Simulation summary

Calculations on Cs3RbNa4Se2Te2 (space group I4mm) with LDA (remark: doubtful: it includes the strain energy of another functional's geometry) yield a ΔH_mix relative to Rb₂Na₂SeTe (P4mm) and Cs₂Na₂SeTe (P4mm) of 0.527 meV atom⁻¹.